First-principles data

SnGeSi$_{12}$ (R3m, #160), neutral O$_\text{i}$, 56-atom supercell, referenced to the pure elements by MACE-MPA-0 (machine-learned potential) (remark: doubtful) -> formation energy -2.6 eV